{"formula": "MnCrVO6", "sg": "P-42_1m", "xc": "HSE06, on the structure from r2SCAN+U", "ε∞ (HSE06)": 8.49}
{"formula": "InMo3Re3Se8", "sg": "R3", "xc": "HSE06, on the structure from r2SCAN+rVV10", "ε∞ (HSE06)": 13.61}
{"formula": "V2O3(SeO3)2", "sg": "P2_1/c", "xc": "HSE06, on the structure from r2SCAN", "ε∞ (HSE06)": 4.14}
{"formula": "La3SnO6", "sg": "R-3", "xc": "HSE06, on the structure from r2SCAN", "ε∞ (HSE06)": 4.03}
{"formula": "Tl2BiInS4", "sg": "R-3m", "xc": "HSE06, on the structure from r2SCAN", "ε∞ (HSE06)": 10.06}
{"formula": "TiRuTe", "sg": "F-43m", "xc": "HSE06, on the structure from r2SCAN+rVV10", "ε∞ (HSE06)": 15.42}
{"formula": "AlN", "sg": "P4_332", "xc": "HSE06, on the structure from r2SCAN", "ε∞ (HSE06)": 3.38, "measured": "AlN (P63mc): electronic permittivity 4.6"}
{"formula": "SiI2", "sg": "R-3m", "xc": "HSE06, on the structure from r2SCAN+D4", "ε∞ (HSE06)": 7.37}
{"formula": "TiSnO4", "sg": "Pbca", "xc": "HSE06, on the structure from r2SCAN", "ε∞ (HSE06)": 4.67}
{"formula": "GdNbO3", "sg": "Pca2_1", "xc": "HSE06, on the structure from r2SCAN", "ε∞ (HSE06)": 6.86}
{"formula": "GdAu3O6", "sg": "P6_3/mmc", "xc": "HSE06, on the structure from r2SCAN", "ε∞ (HSE06)": 4.83}
{"formula": "Lu2W3O12", "sg": "Pba2", "xc": "HSE06, on the structure from r2SCANh", "ε∞ (HSE06)": 3.05}